formula; space group; case; functional; remark; result
a free-standing (100) film of 6 cation layers cut from polar orthorhombic (Pca21) ZrO2; -; polar axis c, with 2 H2O taken up on each face per 26 Å² cell; r2SCAN+rVV10; not checked against measurements; "mean bond length in cation layer 1 (counted from the surface, mean of both faces) 2.141 Å; mean bond length in cation layer 2 (counted from the surface, mean of both faces) 2.144 Å; mean bond length in cation layer 3 (counted from the surface, mean of both faces) 2.145 Å"
molybdenite (MoS2); P63/mmc; C–H defect pair (C(S)–H(i)), 2H polytype, at the measured lattice, charge -1, C3v symmetry, local vibrational mode: the 4th highest of 5, 2-fold degenerate; r2SCAN meta-GGA; -; "isotope shift of the harmonic wavenumber (D in place of the defect's H) -45.1 cm-1; harmonic H/D wavenumber ratio (D in place of the defect's H) 1.090; isotope shift of the harmonic wavenumber (¹³C in place of ¹²C at the defect's C) -17.4 cm-1"